Computed values

PBE0 predicts that InGaP2 in P-4m2 (on the lattice of InGaAs2) has a calculated Eg of 1.9 eV. As measured, unstrained Ga0.5In0.5P (alloy, F-43m) has a band gap of 1.9 eV (298 K, direct, random alloy (disordered Ga/In)). HSE06 predicts that MgZnPI in P3m1 (+0.8% biaxial strain in the (0001) plane) has a calculated Eg of 1.7 eV. rev-vdW-DF2 gives WVS4 in P-6m2 a calculated Eg of 0.0 eV. PBEsol+D3(BJ) gives thortveitite-type indium germanate (uniaxially strained by -1% along [010]) a calculated Eg of 2.0 eV. Measurements on unstrained In2Ge2O7 (C2/m) find a band gap of 4.43 eV. HSE03 gives Mg₄CuGaO₆ in #10 a calculated Eg of 1.8 eV. PBEsol gives KLaSn₂O₆ in #123 (uniaxially strained by -3% along [001]) a calculated Eg of 1.7 eV. vdW-DF-C09 predicts that CSi₂O₆ in #5 has a calculated Eg of 6.1 eV. PBE+SOC predicts that K₂HgO₂ in #139 (uniaxially strained by -1% along [110]) has a calculated Eg of 2.0 eV.